lanthanum tantalum oxynitride (space group Pna2₁, orthorhombic) / r2SCAN / enthalpy of formation: -2.24 eV per atom
mercuric molybdate (space group C2/c, monoclinic), element: O / r2SCAN+U / energy to create one oxygen vacancy on a crystal facet: 2.69 eV